Simulation summary

| compound | case | functional | remark | segregation energy from its most stable site in bulk Rh (negative if bound) (most stable site) [eV] |
|---|---|---|---|---|
| Mg-doped Σ3 (112)[1-10] symmetric tilt grain boundary of fcc Rh | solute concentration per unit boundary area: 1.41 nm⁻² | DFT-r2SCAN | this method missed its lab check | -0.17 |